DFT results

- rock-salt CsCl (Fm-3m, cubic), neutral vacancy on the chlorine sublattice (V_Cl), 32-atom cell: HSE06@PBE (remark: doubtful) net μ_spin per cell 1 Bohr magnetons
- ZrSn2GeO8 (I-4, tetragonal), neutral vacancy on the tin sublattice (V_Sn) (4-fold site), 24-atom cell: GGA-PBE net μ_spin per cell 4 Bohr magnetons, largest single-site spin moment (m_max) 0.568 Bohr magnetons
- AuAlV2O7 (C2, monoclinic), zirconium incorporated on the vanadium sublattice (Zr_V), 1 in 6: revPBE net μ_spin per cell 1 Bohr magnetons, largest single-site spin moment (m_max) 0.443 Bohr magnetons
- K2TaSbO6 (P4/mmm, tetragonal), nitrogen incorporated on the oxygen sublattice (N_O) (next to 2 Ta), 3.33% N: optB88-vdW net μ_spin per cell 1.075 Bohr magnetons, largest single-site spin moment (m_max) 0.749 Bohr magnetons
- InVC2 (P3m1, trigonal), neutral lithium at an interstitial site (Li_i), 36-atom cell: GGA-PBE (remark: doubtful: the moment doesn't fit the electron count, so bands are partly filled on this k-mesh) net μ_spin per cell 0.556 Bohr magnetons, largest single-site spin moment (m_max) 0.053 Bohr magnetons
- Mg2Zn3O5 (Imm2, orthorhombic), nitrogen incorporated on the oxygen sublattice (N_O) (next to 3 Mg and 1 Zn), 10% N: GGA-PBEsol net μ_spin per cell 0.999 Bohr magnetons, largest single-site spin moment (m_max) 0.444 Bohr magnetons
- AsPN2F4 (Cm, monoclinic), silicon incorporated on the nitrogen sublattice (Si_N) (site 1 of 2), 1 in 6: PBEsol+D3(BJ) net μ_spin per cell 1 Bohr magnetons, largest single-site spin moment (m_max) 0.235 Bohr magnetons
- KMnO2 (Pnma, orthorhombic), neutral vacancy on the oxygen sublattice (V_O) (5-fold site), 32-atom cell: vdW-DF-cx net μ_spin per cell 0.000 Bohr magnetons, largest single-site spin moment (m_max) 3.393 Bohr magnetons
- sulvanite-type Cu3TaSe4 (P-43m), neutral Ta vacancy, 32-atom cell: TPSS net μ_spin per cell 1 Bohr magnetons, largest single-site spin moment (m_max) 0.113 Bohr magnetons
- SnGeSi2O8 (C2, monoclinic), antimony incorporated on the germanium sublattice (Sb_Ge), 1 in 4: optB88-vdW net μ_spin per cell 1 Bohr magnetons, largest single-site spin moment (m_max) 0.315 Bohr magnetons
- Ge3Si3N8 (Pm, monoclinic), gallium incorporated on the silicon sublattice (Ga_Si) (site 2 of 3), 1 in 6: GGA-PBE (remark: doubtful) net μ_spin per cell 0.000 Bohr magnetons, largest single-site spin moment (m_max) 0.000 Bohr magnetons
- Hf3ZrO8 (Pmm2, orthorhombic), neutral vacancy on the hafnium sublattice (V_Hf) (site 1 of 2), 24-atom cell: rSCAN net μ_spin per cell 4 Bohr magnetons, largest single-site spin moment (m_max) 0.868 Bohr magnetons
- Tl2SiF6 (Fm-3m, cubic), neutral vacancy on the fluorine sublattice (V_F), 36-atom cell: GGA-PBEsol net μ_spin per cell 1 Bohr magnetons, largest single-site spin moment (m_max) 0.046 Bohr magnetons
- GeSi5N8 (Pm, monoclinic), neutral vacancy on the nitrogen sublattice (V_N) (site 3 of 8), 28-atom cell: GGA-PBEsol (remark: doubtful) net μ_spin per cell 0.458 Bohr magnetons, largest single-site spin moment (m_max) 0.030 Bohr magnetons
- In2GaAlO6 (R3), neutral Al vacancy, 40-atom cell: GGA-PBEsol net μ_spin per cell 3 Bohr magnetons, largest single-site spin moment (m_max) 0.283 Bohr magnetons
- Al2SeS (P-6m2, hexagonal), neutral vacancy on the aluminum sublattice (V_Al) (next to 1 Al and 3 Se), 32-atom cell: r2SCAN+D3(BJ) (remark: doubtful: the moment doesn't fit the electron count, so bands are partly filled on this k-mesh) net μ_spin per cell 0.556 Bohr magnetons, largest single-site spin moment (m_max) 0.024 Bohr magnetons
- NaScZn4N4 (P2/m, monoclinic), neutral vacancy on the zinc sublattice (V_Zn) (4-fold site), 30-atom cell: GGA-PBEsol (remark: doubtful: the moment doesn't fit the electron count, so bands are partly filled on this k-mesh) net μ_spin per cell 0.682 Bohr magnetons, largest single-site spin moment (m_max) 0.229 Bohr magnetons
- Fe2Se3O9 (P63/m), neutral Fe-on-Se antisite, 28-atom cell: BLYP (remark: not the ground state) net μ_spin per cell 22 Bohr magnetons, largest single-site spin moment (m_max) 3.886 Bohr magnetons
- GaAs (P3m1, trigonal), neutral vacancy on the gallium sublattice (V_Ga), 36-atom cell: GGA-PBEsol (remark: doubtful) net μ_spin per cell 0.209 Bohr magnetons, largest single-site spin moment (m_max) 0.026 Bohr magnetons
- Ca3SnH2 (Cmcm, orthorhombic), neutral vacancy on the tin sublattice (V_Sn), 24-atom cell: GGA-PBEsol (remark: doubtful: the moment doesn't fit the electron count, so bands are partly filled on this k-mesh) net μ_spin per cell 0.956 Bohr magnetons, largest single-site spin moment (m_max) 0.031 Bohr magnetons
- Al2PAs (R3m, rhombohedral), neutral aluminum antisite on the phosphorus site (Al_P) (site 2 of 2), 32-atom cell: PBE+D3(BJ) (remark: doubtful: the moment doesn't fit the electron count, so bands are partly filled on this k-mesh) net μ_spin per cell 0.626 Bohr magnetons, largest single-site spin moment (m_max) 0.236 Bohr magnetons
- K2AgBi (Cmcm, orthorhombic), neutral vacancy on the bismuth sublattice (V_Bi), 32-atom cell: GGA-PBE (remark: doubtful: the moment doesn't fit the electron count, so bands are partly filled on this k-mesh) net μ_spin per cell 0.732 Bohr magnetons, largest single-site spin moment (m_max) 0.015 Bohr magnetons
- HfZrO4 (P-4m2, tetragonal), fluorine incorporated on the oxygen sublattice (F_O) (next to 2 Zr), 12.5% F: GGA-PBEsol (remark: doubtful) net μ_spin per cell 1 Bohr magnetons
- Li2ZrTeO6 (R3, rhombohedral), neutral vacancy on the zirconium sublattice (V_Zr), 40-atom cell: WC net μ_spin per cell 4 Bohr magnetons, largest single-site spin moment (m_max) 0.382 Bohr magnetons
- ZrHfS2Se2 (P-3m1, trigonal), chlorine incorporated on the sulfur sublattice (Cl_S), 1 in 8: HSEsol (remark: doubtful) net μ_spin per cell 0.499 Bohr magnetons, largest single-site spin moment (m_max) 0.076 Bohr magnetons
- ZrTiS2Se2 (P3m1, trigonal), neutral selenium self-interstitial (Se_i), under -3% of biaxial strain in the (0001) plane, 24-atom cell: DFT-LDA (remark: doubtful: the moment doesn't fit the electron count, so bands are partly filled on this k-mesh) net μ_spin per cell 0.536 Bohr magnetons, largest single-site spin moment (m_max) 0.091 Bohr magnetons
- alpha-quartz SiO2 (P3221), N substituting for O, 1 in 18: GGA-PBEsol net μ_spin per cell 1 Bohr magnetons, largest single-site spin moment (m_max) 0.536 Bohr magnetons
- TiSiC2 (P3m1), neutral C vacancy (next to 1 Si and 3 Ti), 36-atom cell: DFT-LDA (remark: doubtful) net μ_spin per cell 0.335 Bohr magnetons, largest single-site spin moment (m_max) 0.045 Bohr magnetons
- 2H-MoS2 (P63/mmc, hexagonal), rhenium incorporated on the molybdenum sublattice (Re_Mo), 1 in 8: DFT-LDA (remark: doubtful) net μ_spin per cell 0.001 Bohr magnetons, largest single-site spin moment (m_max) 0.000 Bohr magnetons
- ScGa2AlO6 (R3, rhombohedral), neutral vacancy on the aluminum sublattice (V_Al), 40-atom cell: GGA-PBE net μ_spin per cell 3 Bohr magnetons, largest single-site spin moment (m_max) 0.257 Bohr magnetons
- AlGaP2 (P-4m2, tetragonal), iron incorporated on the aluminum sublattice (Fe_Al), 25% Fe: HSE net μ_spin per cell 3 Bohr magnetons, largest single-site spin moment (m_max) 2.699 Bohr magnetons
- Ba2ZrTiO6 (Fm-3m, cubic), neutral vacancy on the barium sublattice (V_Ba), 40-atom cell: GGA-PBEsol (remark: doubtful: the moment doesn't fit the electron count, so bands are partly filled on this k-mesh) net μ_spin per cell 0.666 Bohr magnetons, largest single-site spin moment (m_max) 0.031 Bohr magnetons